DFT results

We ran DFT-r2SCAN on Ti3AsN (#63) and found that its density is 5.83 g/cm³, its energy above competing phases is -34 meV/atom, its cohesive energy is 5.74 eV/atom and its states at Fermi level is 0.44 per eV per atom. When Ag4Mn3O8 (#155) is calculated with r²SCAN+U, the density is 6.81 g/cm³ and the energy above competing phases is -31 meV/atom. We ran DFT-r2SCAN on CoZn4 (#87) and found that its density is 8.21 g/cm³, its energy above competing phases is 40 meV/atom, its cohesive energy is 2.15 eV/atom and its states at Fermi level is 0.14 per eV per atom. We ran DFT-r2SCAN on Ba3Sc2Cr2As2O5 (#139) and found that its density is 5.52 g/cm³, its energy above competing phases is -15 meV/atom, its cohesive energy is 5.42 eV/atom and its states at Fermi level is 0.32 per eV per atom. We ran DFT-r2SCAN on Y2ZnN (Cmcm) and found that its density is 5.68 g/cm³, its energy above competing phases is 87 meV/atom, its cohesive energy is 4.72 eV/atom and its states at Fermi level is 0.44 per eV per atom. When Ag3AsS4 (#31) is calculated with r²SCAN+rVV10, the density is 5.02 g/cm³, the energy above competing phases is 10 meV/atom and the cohesive energy is 3.24 eV/atom. When YZr2Sn (#139) is calculated with DFT-r2SCAN, the density is 6.66 g/cm³, the cohesive energy is 5.02 eV/atom and the states at Fermi level is 1.036 per eV per atom. We ran DFT-r2SCAN on Ag2In2GeS6 (#9) and found that its density is 4.54 g/cm³, its energy above competing phases is 0 meV/atom and its cohesive energy is 3.45 eV/atom. In experiments on it, the density is 4.653 g/cm³ (monoclinic, calculated from X-ray cell). We ran DFT-r2SCAN on Mg2IrSn (#194) and found that its density is 7.79 g/cm³, its energy above competing phases is -93 meV/atom, its cohesive energy is 3.90 eV/atom and its states at Fermi level is 0.37 per eV per atom. When Mg2Sn2AsP3 (#5) is calculated with r²SCAN+rVV10, the density is 3.71 g/cm³, the energy above competing phases is 2 meV/atom and the cohesive energy is 3.44 eV/atom. We ran r²SCAN+rVV10 on Sr3CdO4 (#221) and found that its density is 5.72 g/cm³, its energy above competing phases is 40 meV/atom and its cohesive energy is 4.89 eV/atom. When ordered Mg0.5Cd0.5Te (#160) is calculated with DFT-r2SCAN, the density is 4.72 g/cm³, the energy above competing phases is 2 meV/atom and the cohesive energy is 2.64 eV/atom. We ran DFT-r2SCAN on rock-salt CaO (#225) and found that its density is 3.39 g/cm³, its energy above competing phases is -968 meV/atom and its cohesive energy is 5.68 eV/atom. Experimentally, it has a density of 3.3453 g/cm³ (rock salt, 299 K, X-ray density) and a cohesive energy of 5.505 eV per atom. When Ba2ZnS3 (#62) is calculated with r²SCAN+rVV10, the density is 4.57 g/cm³, the energy above competing phases is -26 meV/atom and the cohesive energy is 4.54 eV/atom. When it is measured, the density is 4.5 g/cm³ (orthorhombic, experimental). We ran DFT-r2SCAN on KTaO3 (Pm-3m) and found that its density is 7.01 g/cm³, its energy above competing phases is -86 meV/atom and its cohesive energy is 6.39 eV/atom. Experiment gives KTaO3 (Pm-3m) a density of 7.012 g/cm³ (cubic perovskite). We ran DFT-r2SCAN on TmAu2 (#139) and found that its density is 15.58 g/cm³, its energy above competing phases is -82 meV/atom and its states at Fermi level is 0.32 per eV per atom. We ran DFT-r2SCAN on In5SnSb3Te (P1) and found that its density is 5.51 g/cm³, its energy above competing phases is 5 meV/atom and its cohesive energy is 2.76 eV/atom. When ordered Ge0.125Si0.875 (#217) is calculated with DFT-r2SCAN, the density is 2.73 g/cm³, the energy above competing phases is 4 meV/atom and the cohesive energy is 4.57 eV/atom. We ran DFT-r2SCAN on La3B2N3 (#10) and found that its density is 6.31 g/cm³, its energy above competing phases is 30 meV/atom, its cohesive energy is 6.14 eV/atom and its states at Fermi level is 0.20 per eV per atom. We ran r²SCAN+rVV10 on SrNiPdBi2 (#129) and found that its density is 9.47 g/cm³, its cohesive energy is 3.75 eV/atom and its states at Fermi level is 0.48 per eV per atom. When VMnP (#62) is calculated with DFT-r2SCAN, the density is 6.34 g/cm³, the energy above competing phases is -39 meV/atom, the cohesive energy is 4.51 eV/atom and the states at Fermi level is 0.60 per eV per atom. When SrN2 (#139) is calculated with DFT-r2SCAN, the density is 4.15 g/cm³, the energy above competing phases is -185 meV/atom, the cohesive energy is 4.45 eV/atom and the states at Fermi level is 0.04 per eV per atom. We ran r²SCAN+rVV10 on Ca2BiF (#129) and found that its density is 5.36 g/cm³, its energy above competing phases is 57 meV/atom and its cohesive energy is 4.19 eV/atom. We ran DFT-r2SCAN on BaNi2Si2 (#63) and found that its density is 5.23 g/cm³, its energy above competing phases is -36 meV/atom, its cohesive energy is 4.73 eV/atom and its states at Fermi level is 0.31 per eV per atom. We ran DFT-r2SCAN on SrAg5 (#191) and found that its density is 8.02 g/cm³, its energy above competing phases is -25 meV/atom, its cohesive energy is 2.87 eV/atom and its states at Fermi level is 0.38 per eV per atom. As measured, it has a density of 8.16 g/cm³ (hexagonal). We ran DFT-r2SCAN on K2VF5 (#123) and found that its density is 2.69 g/cm³ and its energy above competing phases is 16 meV/atom. When Gd2Ni2O5 (#123) is calculated with DFT-r2SCAN, the density is 8.40 g/cm³, the energy above competing phases is 222 meV/atom and the cohesive energy is 5.87 eV/atom. We ran DFT-r2SCAN on Ti3Ni2Zn3 (#189) and found that its density is 6.65 g/cm³, its energy above competing phases is 48 meV/atom, its cohesive energy is 3.78 eV/atom and its states at Fermi level is 0.72 per eV per atom. We ran r²SCAN+rVV10 on LiZn2InS4 (#121) and found that its density is 3.82 g/cm³, its energy above competing phases is 9 meV/atom and its cohesive energy is 3.53 eV/atom. When Nb2Cu (#69) is calculated with DFT-r2SCAN, the density is 8.67 g/cm³, the energy above competing phases is 42 meV/atom, the cohesive energy is 5.53 eV/atom and the states at Fermi level is 0.79 per eV per atom. When Zr2CS MAX phase is calculated with DFT-r2SCAN, the density is 6.06 g/cm³, the energy above competing phases is -55 meV/atom, the cohesive energy is 7.04 eV/atom and the states at Fermi level is 0.17 per eV per atom. Experimentally, it has a density of 6.2 g/cm³ (theoretical density from lattice parameters). We ran DFT-r2SCAN on NbNi5Cu2 (I4/mmm) and found that its density is 9.19 g/cm³, its energy above competing phases is 200 meV/atom, its cohesive energy is 4.61 eV/atom and its states at Fermi level is 0.72 per eV per atom.